DFT results

HSE06 ΔSCF on r²SCAN geometries run on a-GaZnO (Ga:Zn = 1:1), O atom (neighbours Ga at 1.83 Å (which has 4 O), Zn at 1.94 Å (4 O), Zn at 1.99 Å (4 O)), quenched, defect-free, sample ID 7 (remark: not checked against measurements; a learned potential made the glass) finished: O 1s XPS binding energy shift vs. the mean over O atoms in the defect-free film = -0.32 eV